crystal & space group & method & remark & result \\
\hline
MgBeS$_{2}$O$_{8}$ & No. 81 & DFT (r2SCAN) & - & net spin moment 0.00 Bohr magnetons per atom \\
NiYSi$_{2}$ & No. 63 & DFT (PBEsol) & - & formation energy per atom -0.93 eV atom⁻¹ \\
Ra3CuBeO5 & P21/m & DFT (r2SCAN) & the magnetic order is undecided & max. atomic moment 0.56 μB; magnetisation μ$_{0M}$ 0.06 T; ferromagnetic stabilization energy relative to the lowest competing magnetic order 0.0 meV per magnetic atom \\
Zn$_{3}$Ni$_{2}$Ca & No. 191 & DFT (r2SCAN) & - & theoretical density 6.36 g/cm^3; atomization energy per atom 2.94 eV atom⁻¹; N(E$_{F}$) 0.50 per eV per atom \\
NiO2 & Cmce & r2SCAN+rVV10 & - & formation energy per atom -0.93 eV atom⁻¹ \\
RuFeO$_{4}$ & No. 14 & DFT (r2SCAN) & - & formation energy per atom -1.33 eV atom⁻¹ \\
YbBa$_{2}$Cl$_{6}$ & No. 164 & DFT (PBEsol) & - & Hubbard-I promotion energy of an f electron into empty conduction states 3.2 eV \\
α-Hg$_{3}$S$_{2}$Cl$_{2}$ & - & HSE06 under pressure (with r2SCAN+rVV10's cells and pressures) & - & HSE06 volume deformation potential of the minimum direct band gap -0.12 eV \\